hydroxylated monoclinic ZrO2(-111) slab carrying 4.5 bridging OH groups per square nanometer, band of the Hf-Cl stretch of Cl bonded to Hf (mixed with the Hf-O stretch of O bonded to Hf and three Zr; one mode per cell) at the reacting site after the step O-H* + O-HfCl3* → (O)2HfCl2* + HCl (earlier: HfCl4 binds at O-H and loses Cl as HCl), computational cell 1.3 nm² in area | r2SCAN+rVV10 (remark: such values missed their lab check in r2SCAN+rVV10; the product may have lower forms; less sure, as it couples to atoms that were held) | wave number (harmonic) 352 cm⁻¹ | ω_harm (D in place of H) 352 cm⁻¹
bare Mo(110) surface, Ni atom (bonded to 3 C, and to 4 Mo of the surface) of intact adsorbed NiCp2, coverage 0.89 × 10¹⁴ cm⁻² | PBEsol ΔSCF on r2SCAN+rVV10 geometries (remark: its lab check passed, but had no case like this; partly dissociated, with a bond stretched by over 18%; its calibration, in a metal, may not carry over; at best metastable, as a reacted form is lower; less sure for a transition metal in a compound) | Ni 2p3/2 core-level binding energy relative to E_F (calibrated against one experimental peak) 852.76 eV
reaction of MoHCl4 with H2 to form MoH2Cl3 and HCl in the gas phase | PW6B95-D3(BJ)//ωB97X-D3(BJ) (remark: the same calculation in ωB97M-V missed its lab check on activation energies; a lower saddle may exist) | ΔH‡ (298 K, doublet path, vs. separated reactants) 96.1 kJ/mol
the reaction Ta(CH3)NCl2* → Ta(CH3)Cl2* + N* on N-terminated ε-TaN(10-11) | RPBE//rev-vdW-DF2 (remark: the saddle has no imaginary mode on a rigid slab) | activation energy (E_a) relative to the adsorbed reactant state 1.22 eV
OH-terminated amorphous InGaZnO4 (6.9 OH nm⁻²), band of the bend of OH bonded to two Zn (mixed with the bend of OH bonded to Ga and In; the lower in wavenumber of 2 such; one mode per cell) at the reacting site before the step O-H* + O-AlMe2* → (O)2AlMe* + CH4 (earlier: AlMe3 monomer binds at O-H and loses Me as CH4), computational cell 1.2 nm² in area | r2SCAN+rVV10 (remark: not checked against measurements; one small patch, and a learned potential made the glass; noisy force constants) | surface-normal component of the infrared intensity per cell 8.9 km/mol
aqueous conversion of [Cu(NH2OH)3(H2O)3]²⁺ (octahedral, doublet, ligand bound by 1 O on N and 2 amine N, protonated at O on N ×2 and amine N) to [Cu(NH2OH)3(H2O)2]²⁺ (square pyramidal, doublet, ligand bound by 2 O on N and 1 amine N, protonated at O on N and amine N ×2), balanced by liquid water; ligand, in any protonation state: hydroxylamine | ωB97M-V/SMD//B3LYP-D4 with no outer waters (remark: not checked against measurements) | standard Gibbs energy change at 25 °C 5.6 kJ/mol
cleavage of the Si-N bond of Si(OH)3-N(SiH3)2, a cluster model of Si3N4, by ethanoic acid in aqueous solution, 3 additional explicit H₂O, etchant at 1 mol L⁻¹, associative reaction path | ωB97M-V/C-PCM//B3LYP-D4 (remark: this method missed its lab check; the change with temperature is unreliable; ωB97M-V's Si-N barriers are far below those from measured etch rates) | per-bond log10 TST rate (rate in s⁻¹) for 1 M etchant at T = 80 °C -1.1
clean rhenium (0001) surface, ordered monolayer of the phosphonic acid C10H6F17O3P (R-PO(OH)2 → RPO3H* + ½ H2, R = 1H,1H,2H,2H-perfluorodecyl) | optB88-vdW on rev-vdW-DF2 geometries (remark: not checked against measurements; a small difference, which magnifies errors) | differential reaction energy per molecule from 2.54 to 3.05 molecules/nm² (negative = favorable) -4.1 eV | differential reaction energy per molecule from 3.05 to 3.81 molecules/nm² (negative = favorable) -3.8 eV
amorphous In-Ga-Zn-O (In:Ga:Zn = 1:4:1), Zn atom (bonded to 4 O; to 5 O without the defect; 2.20 Å from the defect) at an O vacancy (charge 0; the missing O was bonded to 1 In, 1 Ga and 1 Zn; nearest metals Ga at 1.5 Å, In at 1.6 Å, Zn at 2.2 Å, Ga at 3.3 Å and Ga at 3.6 Å) | HSE06 on r2SCAN geometries (remark: such values missed their lab check; a learned potential made the glass) | zinc-67 quadrupolar coupling C_Q -10.1 MHz
polar o-Hf0.25Zr0.75O2 with 3.12% of the cations replaced by Si, cell and ions relaxed to zero stress, single Zr24Hf7SiO64 SQS cell, single-domain state, 1 along the long axis, 3 along P measured from the fluorite phase | r2SCAN+rVV10 (remark: not checked against measurements) | piezoelectric tensor element e33 -1.72 C m⁻² | piezoelectric tensor element e31 -1.94 C m⁻² | piezoelectric tensor element e32 -1.79 C m⁻² | piezoelectric tensor element e15 -0.39 C m⁻² | piezoelectric tensor element e24 1.26 C m⁻²
a free-standing (100) film of 6 cation layers cut from polar orthorhombic (Pca21) Hf0.5Zr0.5O2, polar axis c, Hf and Zr in alternate planes, with 2 HF taken up on each face per 26 Å² cell | HSE06 on r2SCAN+rVV10 geometries (remark: not checked against measurements; the bare film is only metastable; sensitive to the arrangement of H) | Δ(E_vac − E_VBM) relative to the bare film (bulk VBM, mean of the two faces) -0.23 eV
bare Ru(0001) surface, O atom (bonded to C and Ru; O-C 1.27 Å, O-Ru 2.05 Å) of intact adsorbed Ru(acac)3, coverage 0.63 × 10¹⁴ cm⁻² | r2SCAN ΔSCF on r2SCAN+rVV10 geometries (remark: not checked against measurements; partly dissociated, with a bond stretched by over 18%; a charge-transfer final state, so the main line may lie higher) | XPS chemical shift of O 1s vs. O bonded to 2 H in H2O(g) (adsorbate-free surface work function added) -3.48 eV | final-state (FS) term of the O 1s CLS (ref. O bound to 2 H in H2O gas, adsorbate-free surface WF added) -4.98 eV
trinickel silicide (space group Pm-3m), S_i migration, exposed to H2S and H2 at 1 bar each, extrapolated from infinite dilution, ignoring compound formation | r2SCAN+rVV10 + harmonic transition-state theory on rescaled r2SCAN geometries and vibrations (remark: not checked against measurements; the small cell strains the interstitial, raising its energy; the small cell strains the saddle, raising its energy; one hop wasn't confirmed by a DFT saddle, so a barrier may be higher) | log10 P (permeability in atoms/m/s, T = 100 °C) -45.1 | log10 P (permeability in atoms/m/s, T = 400 °C) -16.1 | log10 P (permeability in atoms/m/s, T = 800 °C) -2.6
bare InN(10-10), reaction GeH4(g) → GeH3* + H* (dissociative adsorption; GeH3 goes to the N atom and H to the In atom) at two top atoms that face each other across a trough (bare In and bare N), slab model with a 1.61 nm² lateral cell | r2SCAN+rVV10 (remark: not checked against measurements) | adsorption energy of the reactant before it reacts (negative values mean binding) -0.46 eV | E(product) − E(separated reactants) -1.52 eV
cuprite cuprous oxide, chlorine-hydrogen pair (Cl_O–H_i), C1-symmetric defect with net charge -2 | RPBE at r2SCAN's lattice (remark: the structure may be metastable in r2SCAN) | defect bond length d_H-Cu (shortest) 1.557 Å
amorphous In-Ga-Zn-O (In:Ga:Zn = 4:1:1), O atom (bonded to 3 In and 1 Ga at 1.88 to 2.61 Å), quenched structure 6, no defects | LAK on r2SCAN geometries (remark: such values missed their lab check; a learned potential made the glass; the sign means little, as η is near 1) | ¹⁷O C_Q 1.82 MHz
a-InZnO (In:Zn = 1:5), Zn atom (bonded to 4 O; 2.50 Å from the defect) at interstitial H (charge +1; as a hydroxyl; nearest metals In at 2.5 Å, Zn at 2.5 Å, Zn at 2.6 Å, Zn at 2.8 Å and Zn at 2.8 Å) | LAK on r2SCAN geometries (remark: such values missed their lab check; a learned potential made the glass; includes a lasting rearrangement of the glass; the sign means little, as η is near 1) | zinc-67 quadrupolar coupling C_Q -24.9 MHz
sinoite (disilicon dinitride oxide), fluorine-nitrogen pair (F_O–N_O), charge +1, spin 1/2, about Cs symmetry, nucleus: F with 2 Si at 1.78 to 1.79 Å, part of the defect, 3.04 Å from the atom with the most spin | PBEsol on HSE06 geometries (remark: in a test radical the isotropic part was over 25% off the all-electron value) | isotropic ¹⁹F hyperfine coupling constant -3.52 MHz | axial component b of the fluorine-19 hyperfine interaction (A∥ = a_iso + 2b) 1.00 MHz
clean cobalt (0001) surface, ordered monolayer of the carboxylic acid C13H23F3O2 (R-COOH → RCOO* + ½ H2, R = 12,12,12-trifluorododecyl), Γ = 3.81 molecules nm⁻², 1/cell | optB88-vdW on rev-vdW-DF2 geometries (remark: not checked against measurements) | average reaction energy per adsorbate (uncoated surface and gas as reference, negative = favourable) -2.45 eV
cubic BN (F-43m) with Sn on 6.25% of the B sites (5.3×10²¹ cm⁻³), periodic array of neutral dopants, at the undoped r2SCAN lattice, no spin-orbit coupling | LAK on r2SCAN geometries (remark: the same calculation in HSE06 missed its lab check) | optical effective mass of the conduction electrons 0.588 m_0 | unscreened free-carrier plasma energy 3.53 eV
4H-silicon carbide, lanthanum atom occupying a carbon lattice site (La_C), 4H, C(h) site, q = +3, La off-center, no phonon–carrier scattering, defect density 1e20 cm⁻³, orientational average | PBEsol (partly with r2SCAN force constants) + T-matrix and Boltzmann transport (remark: the same calculation in r2SCAN missed its lab check on dopants that give free carriers; the defect's scattering is probably a little low; from a small supercell, whose images affect the defect strongly) | relative decrease in lattice thermal conductivity κ_L at 300 K 79 % | additional thermal resistivity at 300 K 8.6 m K/kW
H-Ge(111) surface with each top Ge atom singly terminated, etch step (*Ge)GeF3 + H2O(g) → *GeH + GeF3(OH)(g) (H2O breaking the last Ge-Ge back bond; once the site has reacted with 2 HF), simulation box with 1.25 nm² in-plane area | transition-state theory on rev-vdW-DF2//r2SCAN+rVV10 (remark: r2SCAN+rVV10 missed its lab check on barriers) | log10 of the elementary-step rate per free surface site in s⁻¹ from the gas at p = 1 Torr and T = 25 °C -18.6 | log10 of the elementary-step rate per free surface site in s⁻¹ from the gas at p = 1 Torr and T = 250 °C -9.1 | log10 of the elementary-step rate per free surface site in s⁻¹ from the gas at p = 1 Torr and T = 600 °C -3.8 | log10 k (k in s⁻¹, reaction from the adsorbed state, 25 °C) -13.9 | log10 k (k in s⁻¹, reaction from the adsorbed state, 250 °C) -2.8 | log10 k (k in s⁻¹, reaction from the adsorbed state, 600 °C) 3.2
wurtzite AlN (space group P63mc), Sr on Al's site, charge 0, spin 1/2, about Cs symmetry, nucleus: N with 3 Al at 1.90 to 1.93 Å and 1 Sr at 2.28 Å, with the most spin | PBEsol on HSE06 geometries | isotropic ¹⁴N hfcc 15.6 MHz | dipolar hyperfine coupling T of ¹⁴N (A∥ = A_iso + 2T) 25.6 MHz | ¹⁴N NQCC 3.01 MHz | Voronoi atomic spin population ρ 0.539 electrons
ionization equilibrium [Sn(C2HO4)(H2O)3]⁺ ⇌ H⁺ + [Sn(C2O4)(H2O)2] + H2O in aqueous media, ligand, in any protonation state: oxalate | DLPNO-CCSD(T)/CBS//B3LYP-D4 plus ωB97M-V/SMD solvation with no outer waters and a literature proton hydration energy (remark: the same calculation in ωB97M-V/SMD missed its lab check; the method's mean absolute error on like measurements is 4.4 log units) | acid dissociation exponent at 25 °C -6.9
alpha-quartz SiO2 (space group P3221), Hf on Si's site next to interstitial Cu, charge 0, spin 1/2, about C1 symmetry, nucleus: O with 1 Si at 1.59 Å and 1 Hf at 1.93 Å, 4.04 Å from the atom with the most spin | PBEsol on HSE06 geometries (remark: this charge is never the stable one) | isotropic ¹⁷O hyperfine constant A_iso -17.2 MHz | ¹⁷O anisotropic hfi parameter (A∥ − a)/2 -0.90 MHz | ¹⁷O quadrupole coupling constant -2.61 MHz | Voronoi atomic spin population ρ 0.009 electrons
Zn/Ge co-doped rocksalt AlN with 4.17% Zn and 4.17% Ge on the cation sites, zero stress, one Al44Zn2Ge2N48 special quasirandom structure (SQS) | HSE06 on r2SCAN+rVV10 geometries (remark: the same calculation in r2SCAN+rVV10 missed its lab check) | ΔE vs. wurtzite (B4) 361.2 meV per formula unit
Pca2₁ Hf0.5Zr0.5O2 with 6.25% Ba on cation sites, compensated by vacancies on 3.12% of O sites, (001) film, equibiaxial strain +2%, one SQS realization (Hf15Zr15Ba2O62), lowest unconstrained path found for polarization switching in 32 f.u. | r2SCAN+rVV10 (remark: not checked against measurements) | polarization switching barrier 36.1 meV per formula unit
pentatitanium trisilicide (space group P63/mcm), gallium diffusion by exchange with a vacancy, occupying the Ti lattice site, associated with a missing Ti atom | optB86b-vdW on r2SCAN geometries (remark: the same calculation in r2SCAN missed its lab check; an upper bound) | activation energy for diffusion with a frozen-in vacancy concentration 2.10 eV
a-GaZnO (Ga:Zn = 5:1), Ga atom (bonded to 5 O; to 4 O without the defect; 3.65 Å from the defect) at interstitial H (charge -1; as H on metal; nearest metals Ga at 1.5 Å, Zn at 2.0 Å, Ga at 3.0 Å, Ga at 3.3 Å and Ga at 3.3 Å) | r²SCAN (remark: such values missed their lab check; a learned potential made the glass; usually not the lowest form at this charge; includes a lasting rearrangement of the glass) | ⁷¹Ga quadrupolar coupling constant C_Q 25.7 MHz | EFG asymmetry parameter η 0.23
β-silicon nitride, aluminum-silicon pair (Al_Si–Si_N), charge +1, spin 1/2, on the N site with 3 Si at a mean 1.73 Å, about C1 symmetry, nucleus: Si with 3 N at 1.71 to 1.73 Å and 1 Si at 2.21 Å, 2.21 Å from the atom with the most spin | DD-PBE0 on HSE06 geometries (remark: this charge is never the stable one; the isotropic part lacks core polarization) | isotropic hyperfine constant a(²⁹Si) -23.7 MHz | silicon-29 dipolar hyperfine coupling constant (A∥ − A_iso)/2 -4.57 MHz
zirconium disilicide (space group Cmcm), nickel atom occupying a silicon lattice site (Ni_Si), lowest-energy inequivalent site | PBEsol on r2SCAN geometries (remark: not checked against measurements) | dissolution energy of Ni with elemental bulk Ni and Si as reference states 0.07 eV
Re/h-BN free-standing monolayer with a pentagon-heptagon grain boundary, tilt angle 21.8°, homoelemental N-N bonds (one Re atom) | r2SCAN+rVV10 (remark: not checked against measurements; the saddle is unconfirmed; a trap on the path costs more to leave; from below, a trap on the path costs more to leave; assumes that the spin changes freely) | through-sheet diffusion barrier from above, starting at the landing site 1.12 eV | out-of-plane diffusion barrier across the sheet from the bottom side, from the landing site 1.18 eV